Simulation summary

When tetragonal Ge2 Ni2 Zr1 (space group #139) is calculated with DFT (r2SCAN), the calculated energy gap is 0.0 eV.
We ran WC on orthorhombic Al1 As2 In3 P2 (space group #38) (under uniaxial strain of +1% in the [001] direction) and found that its calculated Eg (direct) is 0.398 eV.
When InAlN2 (space group P3m1) (at 6 GPa) is calculated with DFT (r2SCAN), the unit cell dimension a is 3.269 Å, the lattice parameter c is 5.407 Å, the ρ is 5.635 g/cc, the mean nearest-neighbour (NN) spacing is 1.931 Å, the minimum first-shell distance around Al is 1.841 Å and the longest center-to-vertex distance in the Al coordination polyhedron is 1.962 Å.
When MgGa4O7 (space group C2/c) is calculated with DFT (PBEsol), the softest optical mode frequency at q = 0 (negative if unstable) is 54.33 1/cm, the mean high-frequency relative permittivity is 3.506 and the direction-averaged n(0) is 1.872.
We ran GW (G₀W₀@HSE06) on orthorhombic Br3 Cs4 I1 (space group #65) and found that its calculated Eg (direct) is 6.629 eV.
We ran BEEF-vdW on tetragonal Co3 Ge4 Ir1 La4 (space group #121) and found that its calculated energy gap is 0.0 eV.
We ran hybrid DFT (HSE06) on orthorhombic lead(II,IV) oxide (space group #55) and found that its calculated energy gap is 1.9 eV. When Pb3O4 (red lead, P42/mbc) is measured, the band gap is 2.25 eV.
We ran DFT (r2SCAN) on Al3As2Sb (space group P3m1) and found that its transverse wave speed cT in a polycrystalline solid is 3.192 km/s and its Debye temperature (elastic) is 361.1 K.
We ran DFT (LDA) on tetragonal sodium tetrachloroindate (space group #82) (remark: without LO-TO splitting) and found that its highest Γ-point phonon frequency is 327 1/cm.
When spinel cadmium aluminate is calculated with DFT (LDA), the volume per atom is 10 Å³/atom.
We ran r²SCAN-L on MgZn2S3 (space group Cmc21) (remark: doubtful: it includes the strain energy of another functional's geometry) and found that its ΔHf is -1.2 eV atom⁻¹.
When tetragonal Fe5 Ni1 (space group #123) (under uniaxial strain of -3% in the [001] direction) is calculated with HISS (remark: not the ground state), the total magnetic moment per atom is 2.6 Bohr magnetons per atom.
When NbW3 (space group Fm-3m) is calculated with DFT (r2SCAN), the electronic density of states near the Fermi level (within about 0.2 eV) is 0.384 states/eV per atom, the mean magnitude of the group velocity on the Fermi surface is 8.317 10⁵ m/s, the arithmetic mean of the Voigt and Reuss shear moduli is 125.3 GPa, the VRH-averaged elastic modulus E is 327.6 GPa, the stiffness matrix element C11 is 486.8 GPa and the stiffness matrix element C12 is 182.0 GPa.
When tetragonal Be1 Te2 Zn1 (space group #115) (uniaxial strain ∥ [110]: +1.6%, transverse dimensions constant) is calculated with hybrid DFT (HSE06), the calculated energy gap is 2.6 eV.
When monoclinic Bi3 O2 Sb1 Se4 (space group #8) is calculated with BEEF-vdW, the calculated Eg (direct) is 1.283 eV.
When cubic Al1 C1 Nb3 (space group #221) is calculated with DFT (PBEsol), the Voigt-Reuss-Hill Poisson ratio ν_VRH is 0.433, the speed of sound (longitudinal, polycrystalline) is 5.915 km/s, the transverse wave speed cT in a polycrystalline solid is 2.033 km/s and the Debye temperature (elastic) is 276.1 K.
We ran optB86b-vdW on L12 PtPd3 (-3% isotropic strain within the (001) plane) and found that its volume per atom is 15 Å³/atom.
We ran GLLB-SC on GaAl2Sb3 (space group P3m1) (at 2 GPa) and found that its calculated energy gap is 1.1 eV.
We ran MS-PBEl on rhombohedral Al4 As3 P1 (space group #160) (-1% isotropic strain within the (0001) plane) and found that its strain energy per atom is 2.529 meV/atom and its average in-plane normal stress (+ tensile, − compressive) is -1.782 GPa.
When Ba3NiO4 (space group R-3c) is calculated with SOGGA, the highest spin magnetic moment among all atomic sites is 1.244 μB.
When monoclinic Bi2 S2 Sb2 Se1 Te3 (space group #8) is calculated with rVV10, the K0 is 35 GPa.
When Ba2ZnGe (space group Amm2) (on the lattice of Ba2SnGe) is calculated with MS2, the electronic density of states near the Fermi level (within about 0.2 eV) is 0.902 states/eV per atom and the mean magnitude of the group velocity on the Fermi surface is 2.077 10⁵ m/s.
We ran HSE06+D3(BJ) on monoclinic Nb1 O10 V3 (space group #6) and found that its transverse wave speed cT in a polycrystalline solid is 3.399 km/s and its Debye temperature (elastic) is 487.0 K.
We ran DFT (PBEsol) on tetragonal Cd2 Pb1 S2 Te1 (space group #119) (remark: doubtful: the cell is unstable against strain in DFT) and found that its stiffness matrix element C11 is 61.64 GPa, its stiffness matrix element C12 is 32.79 GPa, its stiffness matrix element C13 is 41.53 GPa, its stiffness matrix element C33 is 55.92 GPa and its stiffness matrix element C44 is -211.9 GPa.